Computed values

DFT (r2SCAN) run on Ti4Co3Ni [Amm2, no. 38] finished: mean distance from Ni to its 11 nearest neighbours = 2.659 Å